DFT results

With G0W0@r2SCAN, we obtain for Y2O2BrCl (No. 160) an offset of the lowest direct bandgap above the fundamental bandgap in one-shot GW before excitonic corrections of 0.38 eV.
Calculations on Rb5NaSe3 (No. 38) with G0W0@r2SCAN yield an offset of the lowest direct bandgap above the fundamental bandgap in one-shot GW before excitonic corrections of 0.00 eV.
Calculations on Rb2CaMgH6 (No. 225) with G0W0@r2SCAN yield an offset of the lowest direct bandgap above the fundamental bandgap in one-shot GW before excitonic corrections of 0.00 eV.
Calculations on Rb4SnCl6 (No. 167) with G0W0@r2SCAN yield an offset of the lowest direct bandgap above the fundamental bandgap in one-shot GW before excitonic corrections of 0.10 eV.
Calculations on KNbS2 (No. 194) with G0W0@r2SCAN yield an offset of the lowest direct bandgap above the fundamental bandgap in one-shot GW before excitonic corrections of 0.38 eV.
Calculations on Li4ZrTiO6 (No. 5) with G0W0@r2SCAN yield an offset of the lowest direct bandgap above the fundamental bandgap in one-shot GW before excitonic corrections of 0.07 eV.
With G0W0@r2SCAN, we obtain for KAuF4 (I4/mcm) an offset of the lowest direct bandgap above the fundamental bandgap in one-shot GW before excitonic corrections of 0.01 eV.
With G0W0@r2SCAN, we obtain for ZnP2O6 (No. 5) an offset of the lowest direct bandgap above the fundamental bandgap in one-shot GW before excitonic corrections of 0.30 eV.
With G0W0@r2SCAN, we obtain for NaAg2TaTe4 (No. 111) an offset of the lowest direct bandgap above the fundamental bandgap in one-shot GW before excitonic corrections of 0.20 eV.
Calculations on SrZn2N2 (P-3m1) with G0W0@r2SCAN yield an offset of the lowest direct bandgap above the fundamental bandgap in one-shot GW before excitonic corrections of 0.00 eV.
Calculations on KSnCl3 (No. 62) with G0W0@r2SCAN yield an offset of the lowest direct bandgap above the fundamental bandgap in one-shot GW before excitonic corrections of 0.18 eV.
Calculations on Ba(NH2)2 (No. 12) with G0W0@r2SCAN yield an offset of the lowest direct bandgap above the fundamental bandgap in one-shot GW before excitonic corrections of 0.00 eV.
With G0W0@r2SCAN, we obtain for KH2SCl (No. 51) an offset of the lowest direct bandgap above the fundamental bandgap in one-shot GW before excitonic corrections of 0.04 eV.